DFT results

| Compound | Space group | Functional | Principal EFG component Vzz at the Al site [×10²¹ V/m²] | EFG asymmetry parameter η at the Al site | Unsigned quadrupole coupling constant (QCC) of Al [MHz] | Frequency of the uppermost Al NQR line [MHz] |
|---|---|---|---|---|---|---|
| orthorhombic Y5AlSi5 | Cmcm, orthorhombic | DFT (r2SCAN) | -1.92 | 0.03 | 6.80 | 2.04 |